strained cells' levels (r2SCAN, without spin-orbit coupling) gives Cu2CdSiSe4 [Pmn21] an electrons' deformation potential of 6.0 eV.
r²SCAN gives Sr3Cd11 [Immm] an energy of formation of -0.31 eV/atom.